Crystal & Space group & System & Method & Remark & ΔH_f [eV/atom] \\
\hline
SrRhNiBiSb & Pma2, No. 28 & 2 + 2 superlattice & DFT (r2SCAN) & - & -0.55 \\
TiNb2Mo3 & Cmmm, No. 65 & - & WC & doubtful: it includes the strain energy of another functional's geometry & -0.11 \\